DFT results

crystal  case  theory  remark  A_iso(²⁹Si) [MHz]  anisotropic ²⁹Si hyperfine constant b (A∥ = a + 2b) [MHz]
diamond cubic elemental silicon  Cr_i–In_Si center, charge +1, spin 2, about Cs symmetry, nucleus: Si with 3 Si at 2.34 to 2.37 Å, 1 In at 2.58 Å and 1 Cr at 2.85 Å, 2.85 Å from the atom with the most spin  r²SCAN on HSE06 geometries  the isotropic part lacks core polarization  -4.85  -2.18
4H-carborundum  S_C–S_C center, 4H polytype, charge +1, spin 1/2, on the hexagonal site of C and the quasi-cubic site of C, about Cs symmetry, nucleus: Si with 4 C at 1.88 to 1.89 Å, 2.71 Å from the atom with the most spin  DD-PBE0 on HSE06 geometries  the isotropic part lacks core polarization  5.94  -1.64